Simulation summary

| Formula | Space group | Case | Method | Remark | Result |
|---|---|---|---|---|---|
| bixbyite In2O3 | Ia-3 | Hf on In's site, charge +1, on the In site with 6 O at 2.13 to 2.23 Å | r2SCAN | such values missed their lab check | oxygen 1s initial-state chemical shift in binding energy, referenced to the perfect lattice and averaged over the 2 atoms in the lower-valued of 2 distinct sets lying 2.1 Å from the centre of the defect 0.43 eV; O 1s BE(defective) − BE(pristine), initial state only, 2-atom mean for the higher-valued of 2 kinds of site at 2.1 Å from the defect centre 0.52 eV; initial-state O 1s core-level binding-energy shift relative to the perfect crystal, averaged over 2 atoms 2.2 Å from the defect center 0.42 eV; initial-state O 1s core-level binding-energy shift relative to the perfect crystal, averaged over 2 atoms 3.8 Å from the defect center 0.38 eV |
| monoclinic HfO2 | P21/c | interstitial Ta, charge -1 | r2SCAN | such values missed their lab check | O 1s E_B(defective) − E_B(pristine) in the initial-state picture for an atom 2.1 Å from the defect centre 0.21 eV; initial-state O 1s core-level binding-energy shift relative to the perfect crystal, averaged over 3 atoms 2.2 Å from the defect center 0.35 eV; O 1s binding energy shift from the defect-free crystal in the initial-state approximation, for one atom 2.3 Å from the defect centre (lower value of 2 site types at this distance) 0.18 eV; initial-state chemical shift of the oxygen 1s binding energy, referenced to the perfect lattice, for the atom with the higher value of 2 distinct kinds lying 2.3 Å from the centre of the defect 0.28 eV; O 1s E_B(defective) − E_B(pristine) in the initial-state picture for an atom 3.1 Å from the defect centre -0.42 eV; O 1s E_B(defective) − E_B(pristine) in the initial-state picture for an atom 3.4 Å from the defect centre -0.33 eV |
| β-Ga2O3 | C2/m | C on O's site next to C on O's site, charge +2, on the O site with 3 Ga at 1.84 to 1.94 Å | r2SCAN | such values missed their lab check | O 1s E_B(defective) − E_B(pristine) in the initial-state picture for an atom 4.2 Å from the defect centre 0.89 eV |
| HfZrO4 | Pc | interstitial H, polar orthorhombic phase, Hf and Zr in alternate (001) planes, charge -1 | r2SCAN | such values missed their lab check | O 1s E_B(defective) − E_B(pristine) in the initial-state picture for an atom 4.2 Å from the defect centre -0.24 eV; O 1s E_B(defective) − E_B(pristine) in the initial-state picture for an atom 4.8 Å from the defect centre -0.23 eV |